DFT results

We ran PET-OMat-S (machine-learned potential) on HfTiAsP in P-6m2 and found that its compression modulus is 131 GPa.
When As substituting for S in MgZn3S4 in P-43m (1 in 16) is calculated with PBEsol, the substitution energy is 2.87 eV.
When a film with its surfaces parallel to the (101) planes of GdCo2B2 (around 10 angstroms thick, outermost cobalt swapped out for iron) is calculated with PBEsol, the WF is 5.02 eV.
We ran MS1 on a neutral Cr interstitial in TiCrC in R3m, #160 (relative to the pure elements, supercell of 36 atoms) (remark: doubtful: it includes the strain energy of another functional's geometry) and found that its formation energy E_f is 2.62 eV.